Simulation summary

[rev-vdW-DF2] interstitial silicon just below the aluminum-terminated (110) surface of Al3Ti, Si: 1.4 at./nm², strongest-binding site ≤ 2.15 Å deep (remark: this method missed its lab check on pure metals; metastable, as a structure with a displaced host atom lies over 1 eV lower; reference state: metastable, as a structure with a displaced host atom lies lower): energy relative to Si on the surface = 1.44 eV